HSE06 predicts that MgSnGe₂O₆ (R3) has a mean electron mass of 0.34 m_e.
revM11 predicts that Ga₄PAs₂Sb (P4̄m2) has a theoretical widest gap near the Fermi level of 5.229 eV and a theoretical gap between filled and empty levels of 5.229 eV.
HSE06 gives Zr₃W₃N₄ (100) (C2) (7.8 Å thick layer) a density of states within about 0.2 eV of the Fermi level of 0.273 states/eV per atom.
r2SCAN gives a neutral missing Rh atom (V_Rh) in CrRh₂Se₄ (P1̄) (cell size N_atoms = 28) a density of states within about 0.4 eV of the Fermi level of 0.273 states/eV per atom, a spin polarisation near the Fermi level of 0.29 %, a net spin moment of the cell of 0.355 μB and a largest spin moment on one atom of 3.165 μB.
HSE06 gives B substituting for C (B_C) in Ti₃PtC₂ (P6₃/mmc) (1 in every 16 substituted) a density of states within about 0.4 eV of the Fermi level of 0.391 states/eV per atom.
r2SCAN gives Hf substituting for Zr (Hf_Zr) (7-fold site) in Zr₅Sb₄ (P6₃/mcm) (x_Hf = 5%) a lattice constant a of 8.816 Å, a lattice constant c of 5.949 Å, a mean distance from the doped site to its 7 nearest neighbours of 3.002 Å and a change in volume per atom of -0.214 %.
r2SCAN gives Sn₂OFBr (110) (Cmme) (5.1 Å thick layer) an ionization energy of 5.5 eV.
LDA predicts that a neutral missing Si atom (V_Si) (site 6 of 6) in Sn₂Si₆C₅Ge₃ (Pm) (cell size N_atoms = 32) has a density of states within about 0.4 eV of the Fermi level of 0.146 states/eV per atom.
MACE-MPA-0 (machine-learned potential) predicts that EuRhAl₄SiGe (I4/mmm) has a shear modulus (Hill average) of 43.80 GPa, a Young's modulus (Hill average) of 111.0 GPa, a highest zone-centre vibration of the computed cell of 372.2 cm⁻¹, an energy of mixing from EuRhAl4Si2 and EuRhAl4Ge2 in the P4/mmm structure of 8.226 meV/atom, a Poisson's ratio (Hill average) of 0.267 and a longitudinal speed of sound in a polycrystal of 5.138 km/s.
HSE03 predicts that Cu₅Sn (100) (Cmmm) (7.6 Å thick layer) has a work function of 4.4 eV.
rev-vdW-DF2 gives Pb substituting for Li (Pb_Li) (site 2 of 5) in Li₄TeO₅ (P1̄) (1 in every 16 substituted) (remark: doubtful: it includes the strain energy of another functional's geometry) a substitution energy of 4.0 eV.
HSE06 predicts that a neutral S-on-Te antisite defect (S_Te) (site 1 of 3) in WMo₃S₂Te₆ (Pmm2) (24-atom host supercell, chemical potentials taken from the elemental phases) (remark: doubtful: it includes the strain energy of another functional's geometry) has a defect formation energy of -0.9 eV.
r2SCAN gives Al5P3Sb2 (Imm2) a theoretical smallest direct gap of 1.055 eV.
r2SCAN predicts that TaNb₈ (100) (I4/mmm) (19.6 Å thick layer) has a theoretical band gap of 0.0 eV.
PBEsol predicts that Ti₂NbCo₃ (001) (Imma) (17.6 Å thick layer) has a surface energy of 2.5 J/m2.
HSEsol+SOC predicts that a slab model of the (112̄0) surface of MgLa₂HfO₆ (thickness t ≈ 11 Å) has a theoretical band gap of 5.2 eV.